Computed values

| Compound | Symmetry | Method | Effective mass of electrons [mₑ] |
|---|---|---|---|
| SnH₃Cl | Cmc2₁, no. 36 | rVV10 | 0.42 |